Computed values

At the HSE06+D3 level, NaLiS [P4/nmm, tetragonal] shows a magnetic moment of 0.0 μB/atom.
According to r²SCAN, AgCuCdSiTe4 [I-4, tetragonal] has an E_f of -0.2 eV atom⁻¹.
At the PBE0 level, CsCl-type strontium sulphide shows an E_f of -2.1 eV atom⁻¹. In the lab, SrS (Fm-3m) shows a formation enthalpy of -113.1 kcal/mol (298 K).
According to r²SCAN+rVV10, bismuth titanium niobate [P2_1, monoclinic] has a compression modulus of 88 GPa.
According to r²SCAN, Ca4MnO5 [R-3m, rhombohedral] has a mean atomic volume of 13 Å³/atom.
At the r²SCAN+rVV10 level, the BaMg5Bi4 (0001) surface [P-3m1, trigonal] shows an E_surf of 0.4 J/m2.
According to HSE, SrTa2Sb2O9 [I4/mmm] has an E_f of -2.3 eV atom⁻¹.
According to derived from AMSET without the carriers' screening of phonons (r²SCAN's bands fitted to HSE06's, with spin-orbit coupling), and from the phonons' Boltzmann equation (r²SCAN+rVV10), ZnInAsSe [R3m, rhombohedral] has a figure of merit zT at 600 K and optimal hole doping, with κl scaled from its 300 K value of 0.119.